{"formula": "BaPd2Ag4", "sg": "I4/mmm", "xc": "r2SCAN meta-GGA", "ρ(300 K) [uOhm cm]": 16.7}
{"formula": "Ba1 La1 Sb2 Zn2", "sg": "P-3m1, no. 164", "xc": "r2SCAN meta-GGA", "ρ(300 K) [uOhm cm]": 101.5}
{"formula": "Nb4TiMo", "sg": "P-3m1", "xc": "DFT (PBEsol)", "ρ(300 K) [uOhm cm]": 30.7}
{"formula": "Ru1 Ti3", "sg": "Immm, no. 71", "xc": "r2SCAN meta-GGA", "ρ(300 K) [uOhm cm]": 43.6}
{"formula": "V1 W1", "sg": "Pm-3m, no. 221", "case": "1:1 superlattice", "xc": "r2SCAN meta-GGA", "ρ(300 K) [uOhm cm]": 7.9}
{"formula": "Hf1 Li1 Zn1", "sg": "P-6m2, no. 187", "xc": "DFT (PBEsol)", "ρ(300 K) [uOhm cm]": 57.2}
{"formula": "S3 Sb1 Y4", "sg": "I4/mmm, no. 139", "xc": "r2SCAN meta-GGA", "ρ(300 K) [uOhm cm]": 40.6}
{"formula": "Nb1 Ta1", "sg": "Cmmm, no. 65", "xc": "DFT (PBEsol)", "ρ(300 K) [uOhm cm]": 15.4, "experiment": "Nb0.5Ta0.5 (alloy, Im-3m): resistivity = 16.66 μΩ cm (300 K, drawn wire)"}
{"formula": "Sc1 Zr3", "sg": "P4/mmm, no. 123", "case": "with the lattice vectors of YZr3", "xc": "DFT (PBEsol)", "ρ(300 K) [uOhm cm]": 98.9}
{"formula": "Mo1 Si4 V2 W1", "sg": "Pmm2, no. 25", "xc": "DFT (PBEsol)", "ρ(300 K) [uOhm cm]": 23.8}
{"formula": "C15 ZrCo2", "sg": "Fd-3m", "case": "-1.6% uniaxial strain along [001]", "xc": "r2SCAN meta-GGA", "ρ(300 K) [uOhm cm]": 45.5}
{"formula": "Pt1 Sr1 Zn1", "sg": "P63/mmc, no. 194", "xc": "r2SCAN meta-GGA", "ρ(300 K) [uOhm cm]": 9.9}